Simulation summary

Within LAK on r2SCAN geometries, an In atom (bonded to 6 O; to 5 O without the defect; 2.23 Å from the defect) at an O vacancy (charge +2; the missing O was bonded to 2 In and 2 Zn; nearest metals Zn at 1.9 Å, In at 2.2 Å, In at 2.3 Å, Zn at 2.6 Å and Ga at 3.2 Å) in amorphous InGaZnO_x (In/Ga/Zn molar ratio 5/1/6) (remark: such values missed their lab check, which had only other elements; a learned potential made the glass) is found to have a ¹¹⁵In nuclear quadrupole coupling constant (C_Q) of 313 MHz.